Calculations on O2 on P's site in free-standing monolayer phosphorene with dielectric-dependent range-separated hybrid r²SCAN (remark: such values missed their lab check) yield a transition level ε(0/1+) measured from the VBM of 0.19 eV, a donor ionization energy (0/1+) of 1.96 eV, a charge-state transition energy E(+1/0) on the absolute vacuum scale of -5.56 eV, an acceptor ionization energy (1-/0) of 1.56 eV, a transition level ε(1-/0) measured down from the CBM of 0.59 eV and a charge-state transition energy E(0/-1) on the absolute vacuum scale of -4.20 eV.
With HISS, we obtain for interstitial nickel adjacent to substitutional sulfur (Niᵢ–S_Si) in diamond cubic Si (spin state with total moment 1 μB for defect charge +1 and 0 μB for defect charge 0, metastable form of the defect at charge +1) (remark: it has rearranged away from the named sites; this method missed its lab check) a transition level ε(0/1+) measured from the VBM of 0.78 eV and a donor ionization energy (0/1+) of 0.64 eV.
Calculations on substitutional defect Sb_S in an unsupported 2H-MoS₂ sheet one monolayer thick with dielectric-dependent range-separated hybrid r²SCAN (remark: such values missed their lab check) yield a transition level ε(0/1+) measured from the VBM of 0.34 eV, a donor ionization energy (0/1+) of 2.42 eV, a charge-state transition energy E(+1/0) on the absolute vacuum scale of -6.32 eV, an acceptor ionization energy (1-/0) of 1.26 eV, a transition level ε(1-/0) measured down from the CBM of 1.50 eV and a charge-state transition energy E(0/-1) on the absolute vacuum scale of -5.40 eV.
With r²SCAN, we obtain for a manganese dopant on a lanthanum site (MnLa) in hexagonal La₂O₃ (P3̄m1, trigonal) (M_tot = 4 μ_B at q = 0, M_tot = 5 μ_B at q = -1) (remark: this method missed its lab check) an acceptor ionization energy (1-/0) of 1.93 eV and a transition level ε(1-/0) measured down from the CBM of 2.30 eV.
Calculations on a chromium dopant on a niobium site (CrNb) in zeta-Nb₂O₅ with HSE06 (remark: less sure for a partly filled d or f shell; the host's gap is unsure; this method missed its lab check) yield a transition level ε(0/1+) measured from the VBM of 1.25 eV and a donor ionization energy (0/1+) of 2.92 eV.
Calculations on a tungsten dopant on a silicon site (WSi) in sinoite (Si₂ON₂) with G0W0 from r²SCAN + r²SCAN relaxation energies (remark: spin-orbit coupling matters here, and is left out; less sure for a partly filled d or f shell; the host's gap may be too narrow; not converged with the cell's size; not checked against measurements) yield a transition level ε(1+/2+) measured from the VBM of 2.03 eV.
With DD-r²SCAN, we obtain for an oxygen self-interstitial adjacent to a titanium dopant on a hafnium site (Oᵢ–Ti_Hf) in o-HfO₂ (Pca2₁, orthorhombic) (minimum-energy configuration at every charge state) (remark: not checked against measurements) a transition level ε(0/2+) measured from the VBM of 1.36 eV, a pressure dependence of the (+2/0) level above EV, d(ET − EV)/dP of 4 meV/GPa and a d[EC − ε(+2/0)]/dP of 7 meV/GPa.
With dielectric-dependent range-separated hybrid r²SCAN, we obtain for the in-layer Ga interstitial in free-standing GaS monolayer (remark: the defect holds the carrier little better than the perfect sheet does; such values missed their lab check) a transition level ε(1+/2+) measured from the VBM of -0.12 eV, a transition level ε(1+/2+) measured down from the CBM of 4.41 eV and a charge-state transition energy E(+2/+1) on the absolute vacuum scale of -7.46 eV.
With G0W0 from r²SCAN + r²SCAN relaxation energies, we obtain for interstitial Ag in MgO (Fm-3m) (remark: a lower state may be missing; less sure for a partly filled d or f shell; an unsure finite-size correction; the host's gap may be too narrow; not converged with the cell's size; not checked against measurements) a transition level ε(1+/2+) measured from the VBM of 1.29 eV.
Calculations on an arsenic dopant on an oxygen site (AsO) in beta-Ga₂O₃ (O site, CN = 3 (Ga), d_avg = 1.91 Å, M = 0 μB (q = +3), 1 μB (q = +2), metastable at q = +3) with HSE06 (remark: it has rearranged away from the named sites; one charge is never the lowest (negative U)) yield a transition level ε(2+/3+) measured from the VBM of 2.55 eV and a transition level ε(2+/3+) measured down from the CBM of 1.66 eV.
Calculations on an adatom of Au on the S face on free-standing monolayer MoSSe (Janus 2H) with r²SCAN+rVV10 with spin–orbit coupling (remark: such values missed their lab check) yield a transition level ε(0/1+) measured from the VBM of 0.48 eV, a donor ionization energy (0/1+) of 1.12 eV, a charge-state transition energy E(+1/0) on the absolute vacuum scale of -5.34 eV, an acceptor ionization energy (1-/0) of 1.78 eV, a transition level ε(1-/0) measured down from the CBM of -0.19 eV and a charge-state transition energy E(0/-1) on the absolute vacuum scale of -4.03 eV.
With r²SCAN+rVV10, we obtain for Br on Se's site in free-standing monolayer 1T-PtSe2 (remark: such values missed their lab check) a transition level ε(0/1+) measured from the VBM of 0.75 eV, a donor ionization energy (0/1+) of 0.82 eV, a charge-state transition energy E(+1/0) on the absolute vacuum scale of -5.20 eV, an acceptor ionization energy (1-/0) of 1.65 eV, a transition level ε(1-/0) measured down from the CBM of -0.07 eV and a charge-state transition energy E(0/-1) on the absolute vacuum scale of -4.30 eV.
With r²SCAN+rVV10 with spin–orbit coupling, we obtain for interstitial W inside the layer in free-standing monolayer WS2 (2H) under 2% biaxial tension (remark: the same atoms are lower as another defect; such values missed their lab check) a transition level ε(0/1+) measured from the VBM of -0.03 eV, a donor ionization energy (0/1+) of 1.46 eV and a charge-state transition energy E(+1/0) on the absolute vacuum scale of -5.82 eV.
With r²SCAN with HSE06 band edges, we obtain for interstitial Si in Ta3N5 (Cmcm) (remark: a lower state may be missing) a transition level ε(2+/4+) measured from the VBM of 2.13 eV and a transition level ε(2+/4+) measured down from the CBM of 0.14 eV.
Calculations on a ruthenium dopant on a zirconium site (RuZr) in t-ZrO₂ with DD-RSH-CAM (remark: less sure for a partly filled d or f shell) yield a transition level ε(2-/1-) measured from the VBM of 4.78 eV, a transition level ε(2-/1-) measured down from the CBM of 1.89 eV, a transition level ε(4-/2-) measured from the VBM of 4.91 eV and a transition level ε(4-/2-) measured down from the CBM of 1.76 eV.
With r²SCAN, we obtain for a boron vacancy (VB) in c-BAs (M_tot = 3 μ_B at q = 0, M_tot = 2 μ_B at q = -1) (remark: the spin is unsure; this method missed its lab check) an acceptor ionization energy (1-/0) of 0.43 eV and a transition level ε(1-/0) measured down from the CBM of 0.95 eV.
Calculations on a copper dopant on a cadmium site (CuCd) in sphalerite-type CdTe with r²SCAN+rVV10 with HSE06 band edges + a polaron self-interaction correction (remark: spin-orbit coupling matters here, and is left out; less sure for a partly filled d or f shell; may be too deep; this method missed its lab check) yield an acceptor ionization energy (1-/0) of 0.52 eV and a transition level ε(1-/0) measured down from the CBM of 1.06 eV. When CdTe (F-43m) is measured, the defect level above the valence band is 147 meV (for Cu, acceptor, substitutional, photoluminescence) and the defect level above the valence band is 0.15 eV (for Cu, acceptor, photoluminescence).
Calculations on substitutional defect H_Se in an unsupported 2H-MoSe₂ sheet one monolayer thick with dielectric-dependent range-separated hybrid r²SCAN (remark: such values missed their lab check) yield a transition level ε(0/1+) measured from the VBM of 0.77 eV, a donor ionization energy (0/1+) of 1.67 eV, a charge-state transition energy E(+1/0) on the absolute vacuum scale of -5.22 eV, an acceptor ionization energy (1-/0) of 1.61 eV, a transition level ε(1-/0) measured down from the CBM of 0.82 eV and a charge-state transition energy E(0/-1) on the absolute vacuum scale of -4.37 eV.
Calculations on a tin dopant on a tantalum site (SnTa) in ferroelectric LiTaO₃ (R3c, rhombohedral) with HSE06 (remark: the host's gap is unsure; not checked against measurements) yield a transition level ε(1-/3+) measured from the VBM of 1.06 eV and a transition level ε(1-/3+) measured down from the CBM of 4.43 eV.
Calculations on a tantalum dopant on a gallium site (TaGa) in wurtzite GaN (P6₃mc, hexagonal) with HSE06 (remark: spin-orbit coupling matters here, and is left out; less sure for a partly filled d or f shell; the host's gap may be too narrow) yield a transition level ε(1+/2+) measured from the VBM of 3.00 eV and a transition level ε(1+/2+) measured down from the CBM of 0.21 eV.
Calculations on interstitial copper (Cuᵢ) in cubic Sc₂O₃ with DD-RSH-CAM (remark: a lower state may be missing; less sure for a partly filled d or f shell; the host's gap may be too wide; this method missed its lab check) yield a transition level ε(2+/3+) measured from the VBM of 0.92 eV, a transition level ε(2+/3+) measured down from the CBM of 6.36 eV, a transition level ε(1+/2+) measured from the VBM of 3.44 eV and a transition level ε(1+/2+) measured down from the CBM of 3.83 eV.
With DD-RSH-CAM, we obtain for substitutional magnesium (MgGe) in diamond-cubic Ge (Fd3̄m, cubic) (remark: an unsure finite-size correction; spin-orbit coupling matters here, and is left out; may be too deep; a charge may not be stable; this method missed its lab check) an acceptor ionization energy (1-/0) of 0.22 eV, a transition level ε(1-/0) measured down from the CBM of 0.49 eV, a transition level ε(2-/1-) measured from the VBM of 0.41 eV and a transition level ε(2-/1-) measured down from the CBM of 0.30 eV. In experiments on Ge (Fd-3m), the defect level above the valence band is 35.83 meV (for Mg, neutral acceptor, ground state, derived from excitation line positions, infrared excitation spectrum) and the defect level above the valence band is 35.85 meV (for Mg, neutral double acceptor, optical absorption and/or photoconductivity).
Calculations on a nitrogen vacancy adjacent to an aluminum dopant on a silicon site (VN–AlSi) in β-Si₃N₄ (minimum-energy configuration at every charge state) with DD-r²SCAN (remark: not checked against measurements) yield an acceptor ionization energy (1-/0) of 4.14 eV, a pressure dependence of the (0/-1) level above EV, d(ET − EV)/dP of 13 meV/GPa and a d[EC − ε(0/-1)]/dP of 1 meV/GPa.
With PBEsol on r²SCAN geometries, we obtain for an extra Co atom in amorphous Si3N4 (mean over cells' lowest sites) (remark: not checked against measurements; a learned potential made the glass; the guest binds to a flaw of the glass in some cells) a transition level ε(1+/2+) measured from the VBM of 0.52 eV.